First-principles data

[HSE] intermetallic La3Ag3In in P-1, No. 2: density of states within about 0.4 eV of the Fermi level = 0.835 states/eV per atom
[r²SCAN] ordered Sc0.2In0.8N in I4/m, No. 87: lattice constant a = 7.317 Å, lattice constant c = 4.654 Å, density = 7.654 g/cm³, mean distance to the nearest neighbour = 2.296 Å, shortest distance between two atoms = 2.286 Å
[HSE03] C5Hf6N2Ti in Cm, No. 8, neutral Va_N (next to 6 Hf), 42-atom cell: density of states within about 0.4 eV of the Fermi level = 0.166 states/eV per atom
[GGA-PBEsol] NiTi in P21/m, (001) surface, 13.9 Å film: density of states within about 0.2 eV of the Fermi level = 0.803 states/eV per atom
[HSE] ordered CdSe0.625Te0.375 in Pm, No. 6, neutral Va_Cd (site 4 of 8), 32-atom cell (remark: doubtful: the run may have ended in a false, metastable or unconverged electronic or spin state): calculated widest gap near the Fermi level = 1.169 eV, calculated gap between filled and empty levels = 0.000 eV
[r2SCAN+SOC] Au2Cu2Sn3Bi in P3m1, (11-20) surface, 10.7 Å film (remark: doubtful: it includes the strain energy of another functional's geometry): surface energy = 0.69 J/m²
[r²SCAN] MgB2S4 in I4/m, (100) surface, 13.5 Å film: electron affinity = 3.84 eV
[r²SCAN] intermetallic Sr4Cu3Ga in Pmm2, No. 25, neutral Va_Sr (next to 6 Cu, 1 Ga and 6 Sr), 32-atom cell: density of states within about 0.4 eV of the Fermi level = 0.631 states/eV per atom
[HISS] CdGe2O6Sn in C2/c, No. 15, (001) slab, 7.9 Å film: calculated smallest direct gap = 2.866 eV
[PET-MAD-S 1.6 (machine-learned potential)] ordered Sn0.2Ge0.8Se0.6Te0.4 in Cm, No. 8, neutral Va_Se (site 1 of 3), 30-atom cell, from the pure elements (remark: doubtful: it relaxed to a cell whose proportions differ from the given one's by over 8%): formation energy = 2.18 eV
[HSE] intermetallic SrPd2In in P63/mmc, No. 194, (10-10) slab, 4.0 Å film (remark: doubtful): work function = 2.87 eV
[HSE] β-BiCsS2, neutral Va_Cs, 32-atom cell, from the pure elements (remark: doubtful: it includes the strain energy of another functional's geometry): formation energy = 3.71 eV
[r²SCAN] intermetallic CaAuZn3, slab cut parallel to the (100) plane, about 8 Å thick, with Cu for the outermost Au: density of states within about 0.2 eV of the Fermi level = 0.481 states/eV per atom
[optB86b-vdW] tantalum titanium vanadium silicide (TaTiV2Si2) in P4mm, No. 99 (remark: doubtful: it includes the strain energy of another functional's geometry): energy of mixing from TaVSi and TiVSi in the P4/nmm structure = -17.04 meV/atom
[r²SCAN] lutetium aluminum tantalum oxide (LuAlTa2O8) in P2, No. 3: electron effective mass = 2.45 electron masses
[HSE] zirconium cobalt silicide (ZrCoSi) in P4/nmm, No. 129, (100) slab, 13.0 Å film (remark: doubtful: it includes the strain energy of another functional's geometry): surface energy = 2.54 J/m²
[r²SCAN] Cu2CdSiSe4 in Pmn21, Nb substituting for Cd, 1 in 4: lattice constant a = 8.011 Å, lattice constant b = 6.809 Å, lattice constant c = 6.554 Å, mean distance from the doped site to its 4 nearest neighbours = 2.562 Å, change in volume per atom = -0.299 %
[optPBE-vdW] intermetallic Sr3MgIn in Cmcm, No. 63: density of states within about 0.2 eV of the Fermi level = 0.731 states/eV per atom
[r²SCAN] Rb2ZrBr5Cl in I4mm: volume = 33.9 Å³ per atom
[BEEF-vdW] TlAsTe2 in R3m, (11-20) surface, 10.4 Å film: ionization energy = 4.84 eV
[SCAN+rVV10] BP3Ta8 in P422, No. 89 (remark: doubtful: it includes the strain energy of another functional's geometry): formation energy = -0.62 eV per atom
[LDA] Ga3Al3P4As2 in P-4m2, Hg substituting for Ga (next to 4 As), 1 in 12 (remark: doubtful): net spin moment of the cell = 0.309 μB, largest spin moment on one atom = 0.060 μB
[r²SCAN] osbornite (titanium nitride), Si_Ti, 1 in 27: substitution energy = 3.80 eV
[GGA-PBEsol] NiRu8 in I4/mmm: volume = 13.1 Å³ per atom
[GGA-PBEsol] intermetallic CoAg2Cu in Pmm2, No. 25: bulk modulus = 146 GPa
[MACE-MPA-0 (machine-learned potential)] TiNbZn2 in P4/mmm, neutral H interstitial, 32-atom cell, from the pure elements: formation energy = -0.22 eV
[r²SCAN] nickel(II) telluride in I4/m, No. 87, (100) slab, 4.5 Å film: surface energy = 0.45 J/m²
[WC] MnSbTe in P21/c, No. 14, (001) slab, 8.9 Å film (remark: doubtful: it includes the strain energy of another functional's geometry): surface energy = 0.71 J/m²
[LDA] Cl6CsNaRbY in F-43m, No. 216: formation energy = -2.33 eV per atom
[mBEEF] SrPt2As2 in P21/c, (010) surface, 8.9 Å film: work function = 4.06 eV
[HSE] strontium hafnium aluminum oxide (Sr3HfAl2O9) in P-3m1, No. 164, Ga_Al, 16.7% Ga: density of states within about 0.4 eV of the Fermi level = 0.419 states/eV per atom
[HSEsol] NaPSe3 in C2/m, No. 12, (010) slab, 7.7 Å film: calculated band gap = 2.03 eV